Simulation summary

r2SCAN gives an O atom (bonded to 1 Ga and 3 Zn; 3.95 Å from the defect) at interstitial H (charge +1; as a hydroxyl; nearest metals Zn at 2.4 Å, Zn at 2.5 Å, Ga at 2.6 Å, Zn at 2.7 Å and Ga at 3.0 Å) in Ga-Zn-O in the amorphous phase (Ga:Zn at. ratio 2:1) (remark: such values missed their lab check; a learned potential made the glass; includes a lasting rearrangement of the glass) a quadrupole coupling C_Q of ¹⁷O of -3.20 MHz and a field-gradient asymmetry η of 0.57. r2SCAN predicts that an O atom (bonded to 1 In and 2 Ga; 3.47 Å from the defect) at an O vacancy holding two H (charge +2; as one H on metal and a hydroxyl; the missing O was bonded to 1 In, 1 Ga and 1 Zn; nearest metals Zn at 1.9 Å, Ga at 1.9 Å, In at 2.3 Å, Ga at 3.3 Å and In at 3.7 Å) in amorphous 3:2:1 indium-gallium-zinc oxide (remark: such values missed their lab check; a learned potential made the glass) has a quadrupole coupling C_Q of ¹⁷O of 5.54 MHz and a field-gradient asymmetry η of 0.80. r2SCAN gives an O atom (bonded to 3 Ga at 1.88 to 1.92 Å) in In-Ga-O in the amorphous phase (In:Ga at. ratio 1:5) (quenched, defect-free, sample ID 4) (remark: such values missed their lab check; a learned potential made the glass) a quadrupole coupling C_Q of ¹⁷O of 5.45 MHz and a field-gradient asymmetry η of 0.56. HSE06 on r2SCAN geometries predicts that an O atom (bonded to 3 In and 1 Ga; 2.54 Å from the defect) at an O vacancy with one H 2.0 Å away (charge -1; as H on metal; the missing O was bonded to 1 In and 2 Ga; the metals nearest to the vacant site are In at 1.5 Å, Ga at 2.0 Å, Ga at 2.6 Å, Zn at 3.3 Å and Ga at 3.4 Å) in amorphous 2:3:1 indium-gallium-zinc oxide (remark: such values missed their lab check; a learned potential made the glass; it may ionize in a larger cell; metals trap two of the electrons, and in HSE06 such forms are almost never as stable as charge +1) has a quadrupole coupling C_Q of ¹⁷O of -3.94 MHz.